Relaxed structures from a DFT study of Sn on In's site near the interface of amorphous HfO2 on amorphous In3GaZn2O8

They can include metastable forms and reference structures, such as a clean host or a free molecule. Learned potentials proposed many of the starting structures, and made any amorphous part.

A periodic cell (Ga20Hf80In59O320SnZn40, charge +1), relaxed in HSE06:
520
Lattice="11 11 0 -11 11 0 0 0 26.6804" pbc="T T T"
O -5.758 14.389 0.052
O 4.366 5.883 0.344
In 1.691 9.272 0.259
O 4.332 16.744 0.319
In 1.726 20.212 0.257
O -5.946 10.978 0.502
O 5.054 11.045 0.542
O -7.521 8.26 0.721
O 3.457 8.339 0.722
Ga 0.841 4.088 0.751
Ga 0.775 15.075 0.754
O -0.487 5.407 0.925
In -1.376 12.803 0.907
O -0.645 16.336 0.921
In -1.367 1.847 0.955
O 0.392 7.809 1.117
Zn -5.97 12.791 1.115
Zn 5.061 12.906 1.118
O 0.415 18.713 1.097
O -3.971 5.3 1.426
Zn -4.1 7.376 1.408
O -3.872 16.337 1.445
Zn 6.895 7.51 1.472
O -3.568 9.697 1.467
O 7.466 9.658 1.48
O -2.153 7.363 1.559
O -2.152 18.329 1.657
In -1.409 9.417 1.786
In -1.378 20.426 1.796
O 0.609 2.596 1.911
O 0.671 10.24 1.891
In -9.122 11.928 1.931
In 1.878 11.965 1.936
O 0.544 13.595 1.925
O 1.886 16.076 1.942
O 0.698 21.17 1.883
O 1.94 5.088 1.96
In -6.148 9.5 1.963
In 4.783 9.563 1.977
In 3.628 6.571 2.115
Zn -5.231 15.101 2.059
In 3.669 17.516 2.092
Zn -3.795 11.421 2.334
Zn 7.21 11.415 2.29
In -2.104 5.279 2.352
Ga 0.713 6.473 2.393
O -7.461 13.129 2.442
O 3.539 13.171 2.432
Sn -2.107 16.339 2.39
Ga 0.767 17.487 2.439
O 9.24 11.432 2.488
O -1.775 11.467 2.478
O -4.558 13.276 2.467
O 6.441 13.295 2.519
Zn 5.95 15.143 2.475
O -1.824 3.217 2.765
O -5.617 7.613 2.753
O 5.352 7.673 2.761
O -1.869 14.357 2.775
O -7.897 10.4 2.91
O 3.07 10.445 2.946
Zn 3.047 3.828 3.259
O 4.637 5.038 3.333
O 2.085 7.39 3.266
Zn 3.014 14.831 3.272
O 2.14 18.369 3.287
O 4.589 16.041 3.441
O 5.745 10.729 3.538
O -5.258 10.693 3.553
O -0.554 17.011 3.609
O -0.522 6 3.656
In 1.478 9.278 3.693
In 1.533 20.265 3.713
O -0.789 9.129 3.877
Zn -6.816 11.833 3.858
Zn 4.19 11.873 3.862
Zn -3.336 13.505 3.943
O -0.743 20.114 3.886
In 0.014 3.342 3.996
Zn 7.774 13.441 3.973
In 0 14.324 4.012
O -3.122 5.629 4.235
O -3.058 16.661 4.2
O 0.665 1.263 4.301
O 0.639 12.278 4.318
In -1.106 11.141 4.53
In 9.925 11.135 4.535
In 5.724 6.566 4.619
O 1.86 3.997 4.737
In -5.249 6.59 4.672
In -1.793 7.402 4.665
O 1.825 15.047 4.731
In -1.798 18.459 4.697
O 7.237 8.107 4.834
O -3.747 8.109 4.87
O -3.039 11.716 4.92
O 7.986 11.675 4.94
In -4.392 9.948 5.331
In 6.591 9.944 5.314
O -7.547 12.305 5.519
O 3.439 12.329 5.52
O -1.198 3.666 5.625
O 3.798 6.907 5.641
O -1.194 14.704 5.631
O 1.807 9.321 5.738
O -3.935 14.129 5.687
O 7.062 14.094 5.683
O 3.819 17.91 5.681
Ga -2.915 4.653 5.846
O -9.169 9.295 5.754
Ga -2.897 15.674 5.849
In 2.578 5.261 6.215
In 2.597 16.26 6.23
O -6.276 9.708 6.336
O 4.701 9.713 6.301
In -9.485 12.1 6.263
In 1.502 12.067 6.269
O -4.653 16.556 6.309
O -4.69 5.514 6.351
O -1.12 7.905 6.545
Ga -7.661 8.467 6.529
Ga 3.315 8.47 6.493
O -0.397 11.016 6.529
O 10.633 11.016 6.533
O -1.109 18.923 6.566
Ga -6.756 11.404 6.933
Ga 4.235 11.405 6.92
In -3.389 12.439 6.946
Zn -5.491 14.605 6.872
Zn 5.504 14.594 6.884
Zn 0.283 9.155 6.982
In 7.605 12.418 6.956
Zn 0.312 20.163 6.998
O -3.569 10.374 7.199
O 7.408 10.352 7.193
O -2.189 5.291 7.442
O -5.445 12.582 7.393
O 5.549 12.57 7.398
O -2.179 16.309 7.446
O 3.849 4.297 7.478
O 1.005 5.491 7.481
O 3.829 15.261 7.499
O 1.011 16.502 7.484
In -0.438 3.951 7.66
In -0.427 14.959 7.671
O 0.84 2.235 7.918
Ga -1.86 7.022 7.937
O -8.281 11.271 7.921
O 2.715 11.262 7.916
O 0.835 13.227 7.916
Ga -1.854 18.034 7.955
O -1.932 2.297 8.062
O -1.929 13.314 8.056
Zn -4.649 17.063 8.149
Zn -4.65 6.047 8.172
O 2.787 8.1 8.221
O 2.8 19.102 8.253
In -0.726 11.57 8.572
In 10.289 11.568 8.574
O -3.471 7.542 8.729
O 7.53 7.548 8.733
O -4.665 15.099 8.786
O 6.326 15.076 8.809
O 0.453 9.757 8.861
O 0.468 20.758 8.875
Zn 1.463 6.707 8.973
Zn 1.467 17.707 8.986
In -3.976 9.645 9.078
In 7.022 9.654 9.086
O -0.599 7.006 9.283
O -0.592 18.011 9.295
Zn -5.577 12.327 9.418
Zn 5.415 12.315 9.42
Zn -8.881 12.923 9.365
Zn 2.116 12.915 9.362
In 4.301 4.468 9.534
In -8.397 9.773 9.54
In 2.594 9.762 9.529
O -5.976 10.395 9.564
O 5.01 10.383 9.567
In 4.297 15.456 9.551
In -2.986 3.35 9.746
O -1.982 10.04 9.734
O 9.026 10.032 9.73
O 7.286 12.244 9.715
O -3.71 12.279 9.72
In -2.986 14.366 9.746
O -0.976 4.221 9.784
O -5.742 6.41 9.829
O 5.259 6.42 9.817
O -0.972 15.23 9.789
O 3.973 13.445 9.884
O -7.021 13.459 9.877
O 2.653 5.647 10.242
Ga -0.514 8.791 10.256
O 2.65 16.645 10.251
Ga -0.507 19.793 10.268
O -0.585 1.186 10.524
O -0.591 12.191 10.521
O 1.318 8.032 10.7
O -8.689 11.44 10.746
O 2.303 11.431 10.74
O 1.319 19.028 10.719
Ga -1.209 5.891 10.773
Ga -1.207 16.894 10.784
In -4.006 7.041 10.985
In 6.993 7.043 10.979
In 3.77 7.166 11.137
In 3.766 18.17 11.138
O 1.64 2.954 11.18
O -2.999 5.257 11.161
O -4.363 9.058 11.15
O 6.636 9.059 11.153
In -2.497 11.584 11.249
In 8.51 11.573 11.249
O 1.64 13.952 11.186
O -3.001 16.259 11.161
O -1.846 7.652 11.317
O -1.846 18.652 11.325
O -7.426 9.14 11.524
O 3.565 9.134 11.531
Ga -5.837 10.123 11.53
Ga 5.154 10.118 11.532
In -0.399 3.018 11.58
In -0.398 14.019 11.583
O -2.495 2.695 11.763
Zn 0.744 11.374 11.844
O -2.491 13.705 11.77
Zn -10.249 11.375 11.852
In -7.442 12.913 11.919
In 3.553 12.907 11.92
O 4.037 4.059 12.106
In 2.025 4.772 12.1
O -0.21 9.675 12.079
O 4.039 15.058 12.105
In 2.025 15.771 12.11
O -0.21 20.678 12.089
O -0.134 5.22 12.16
O -5.579 11.877 12.213
O 5.417 11.872 12.215
O -0.134 16.221 12.171
O -5.6 6.741 12.544
O 5.402 6.738 12.542
In 1.312 8.313 12.778
In 1.307 19.309 12.793
Zn -2.958 4.202 12.902
Zn -2.961 15.205 12.908
O -2.952 10.693 13.02
O 8.051 10.69 13.023
In -1.889 8.79 13.075
In -1.892 19.788 13.084
O -0.174 1.513 13.159
O 2.592 6.588 13.158
O -0.172 12.509 13.16
O 2.595 17.588 13.168
Ga 4.968 5.086 13.272
Ga 4.968 16.088 13.27
O -8.381 12.007 13.563
O 2.621 12.006 13.566
O 5.201 9.85 13.67
O -5.799 9.856 13.669
O -4.614 15.089 13.804
O 6.388 15.09 13.798
O 1.233 3.93 13.947
O -0.308 7.482 13.851
O -0.313 18.48 13.862
Zn -5.132 8.048 13.975
Zn 5.866 8.042 13.979
O 1.233 14.931 13.955
O -3.273 7.743 14.1
O 7.724 7.738 14.106
Hf -4.64 11.414 14.208
Hf 6.361 11.408 14.208
Zn -7.629 10.367 14.33
Zn 3.373 10.365 14.331
O -1.808 4.595 14.414
Hf -0.032 5.574 14.367
O -1.813 15.596 14.422
Hf -0.035 16.571 14.377
O 2.231 8.766 14.644
Hf 1.196 2.033 14.684
Zn -1.206 11.737 14.706
Zn 9.792 11.739 14.703
Hf 1.196 13.029 14.685
O 2.23 19.765 14.653
O 4.316 5.301 15.007
O 4.319 16.301 15.007
O -5.791 12.925 15.1
O 5.217 12.924 15.097
Hf 3.13 6.997 15.342
Hf 3.134 17.996 15.345
O -10.504 10.958 15.397
O 0.499 10.957 15.399
O -2.923 11.457 15.386
O 8.078 11.454 15.387
Zn -2.708 6.721 15.571
Zn -2.714 17.716 15.578
O -0.551 2.448 15.665
O -6.108 7.979 15.671
O 4.89 7.975 15.676
O -0.551 13.449 15.663
O 1.484 5.91 15.815
Hf -5.182 14.898 15.776
Hf 5.828 14.898 15.771
O 1.482 16.919 15.823
O -0.99 5.952 16.25
O -5.129 10.769 16.188
O 5.87 10.765 16.188
O -8.534 13.375 16.235
O 2.468 13.378 16.234
O -7.876 10.717 16.29
O 3.128 10.715 16.291
O -0.996 16.949 16.26
Hf -1.742 3.87 16.435
O -4.039 5.448 16.387
O -3.519 13.81 16.391
O 7.489 13.81 16.391
Hf -1.747 14.863 16.442
O -4.051 16.449 16.394
Hf -9.627 9.745 16.678
Hf 1.379 9.738 16.677
Hf -6.656 12.212 16.848
Hf 4.347 12.215 16.844
O -3.357 7.938 17.069
O 7.64 7.941 17.071
Hf -5.185 8.936 17.199
Hf 5.811 8.936 17.202
O 2.478 7.825 17.256
Hf -3.216 11.92 17.314
Hf 7.788 11.922 17.315
O -6.337 14.394 17.35
O 4.673 14.395 17.342
O 2.492 18.833 17.272
O -0.201 8.293 17.386
O -0.202 19.296 17.384
O 0.145 4.121 17.6
Hf 0.653 6.42 17.638
O 0.14 15.12 17.605
Hf 0.644 17.421 17.644
O -1.531 10.691 17.67
O 9.474 10.693 17.674
Hf 2.022 3.32 17.912
Hf 2.02 14.321 17.911
O -2.357 4.663 18.221
O -1.747 13.088 18.235
O -2.367 15.659 18.228
O -1.748 2.085 18.25
Hf -1.955 8.814 18.344
O -5.057 12.276 18.329
O 5.948 12.273 18.326
Hf -1.958 19.817 18.344
Hf -3.912 6.026 18.351
O -5.69 7.394 18.429
O 5.312 7.393 18.441
Hf -3.922 17.023 18.356
O -6.503 9.9 18.527
O 4.5 9.896 18.537
O -3.778 10.027 18.524
O 7.224 10.029 18.527
O -9.708 10.682 18.48
O 1.295 10.677 18.477
O 2.192 5.187 18.718
O -7.635 12.895 18.688
O 3.37 12.897 18.68
O 2.184 16.191 18.713
O 0.901 2.146 19.133
O 0.905 13.141 19.127
Hf -0.51 0.576 19.232
Hf -0.509 11.573 19.222
O -5.019 15.808 19.342
O 5.986 15.816 19.335
Hf -0.939 3.685 19.433
Hf -7.382 8.151 19.378
Hf 3.641 8.153 19.416
Hf 5.248 14.002 19.441
Hf -0.947 14.686 19.433
O -0.297 5.889 19.511
O -2.642 7.193 19.5
Hf -5.763 13.996 19.452
O -0.312 16.89 19.512
O -2.652 18.196 19.5
O 1.529 7.733 19.765
O 1.505 18.732 19.755
O -0.974 9.494 20
Hf -5.103 10.7 20.029
Hf 5.903 10.708 20.031
O -0.981 20.498 20.006
Hf -8.496 11.684 20.097
Hf 2.502 11.687 20.087
O -4.169 13.445 20.509
O 6.826 13.443 20.517
Hf 1.544 5.79 20.64
Hf 1.533 16.791 20.632
O -1.162 1.953 20.712
O -2.274 4.506 20.735
O 3.64 6.563 20.683
O -8.278 9.719 20.744
O -6.478 12.044 20.735
O 4.519 12.041 20.729
O -1.164 12.948 20.692
O 3.627 17.577 20.659
O 2.726 9.731 20.759
O -2.271 15.513 20.75
O -5.922 9.032 20.906
O 5.076 9.039 20.918
O 0.496 4.003 21.039
O -10.354 11.199 21.009
O 0.642 11.197 21
O 0.491 15 21.033
Hf -1.683 6.345 21.136
O 4.3 14.693 21.144
Hf -1.694 17.361 21.135
Hf 0.718 9.085 21.191
O -6.68 14.693 21.187
Hf 0.713 20.086 21.191
O -3.677 10.642 21.385
O 7.323 10.655 21.395
O -8.687 12.935 21.73
O 2.306 12.933 21.718
O 0.124 6.983 21.891
O 0.108 17.991 21.89
Hf -3.526 14.504 21.983
Hf 7.496 14.491 21.996
Hf 0.33 2.162 22.077
O -2.95 7.602 22.097
Hf 0.322 13.154 22.064
O -2.952 18.635 22.097
Hf 4.4 16.495 22.216
Hf 4.391 5.491 22.26
O -4.583 5.208 22.39
O -4.587 16.233 22.39
O 2.261 16.641 22.533
O 2.264 5.624 22.552
Hf -7.092 9.128 22.585
Hf 3.907 9.165 22.605
Hf -2.784 9.515 22.649
Hf 4.158 13.162 22.645
Hf 8.227 9.545 22.666
Hf -6.841 13.149 22.673
O 1.976 8.563 22.83
O -0.766 9.396 22.791
O 1.968 19.557 22.822
O -0.76 20.423 22.807
O -2.133 5.361 23.079
O -6.804 11.024 23.12
O 4.206 11.061 23.134
O -2.14 16.398 23.096
O -2.091 13.63 23.243
O -2.108 2.622 23.293
O -6.196 7.363 23.271
O 4.815 7.4 23.289
O -4.799 13.363 23.259
O 6.198 13.37 23.267
O 4.037 15.059 23.628
O 0.623 0.685 23.734
O 0.604 11.683 23.716
O -6.931 15.049 23.694
O 0.427 3.253 23.823
Hf -3.726 6.584 23.797
Hf 1.359 6.868 23.823
O 0.43 14.256 23.811
Hf -3.746 17.618 23.779
Hf 1.354 17.867 23.816
O -2.372 10.911 24.218
O -3.717 8.65 24.258
O 7.3 8.667 24.268
O 8.63 10.919 24.275
Hf -1.276 15.205 24.519
Hf -1.28 4.226 24.558
Hf -3.436 12.684 24.631
O -7.761 12.819 24.592
O 3.214 12.861 24.574
Hf -0.482 10.247 24.67
Hf 7.538 12.719 24.681
Hf -0.467 21.268 24.694
O -7.256 9.175 24.842
O -0.051 5.918 24.916
O 3.743 9.241 24.855
O -4.866 11.211 24.93
O 6.145 11.202 24.947
O -0.07 16.914 24.927
O -5.226 5.804 25.006
O 5.755 5.827 25.007
O 2.809 17.3 25.043
O 2.833 6.317 25.058
O 0.591 8.515 25.237
O 0.589 19.509 25.243
Hf 1.184 1.923 25.264
Hf -6.878 11.086 25.25
Hf 4.138 11.152 25.276
Hf 1.174 12.904 25.253
O -2.974 14.505 25.444
O -2.949 3.508 25.51
O -2.57 6.248 25.475
O -2.615 17.277 25.502
Hf -6.501 7.371 25.581
Hf 4.503 7.449 25.594
Hf 3.826 15.313 25.594
Hf 3.869 4.419 25.652
Hf -3.712 9.899 26.07
Hf 7.316 9.914 26.073
O -0.145 0.595 26.201
O -0.39 3.141 26.215
O -1.705 9.164 26.206
O -0.146 11.57 26.182
O -0.419 14.119 26.194
O -1.685 20.137 26.245
O 2.18 3.547 26.271
Zn -4.258 4.671 26.309
O 2.131 14.521 26.297
Zn -4.102 15.823 26.262
Hf -0.973 7.124 26.36
O 5.262 14.168 26.375
Hf -0.975 18.112 26.35
O -8.616 11.272 26.511
O 2.381 11.325 26.515
O -4.956 8.303 26.56
O 6.057 8.34 26.555
O -3.042 11.967 26.583
O 7.953 11.965 26.645
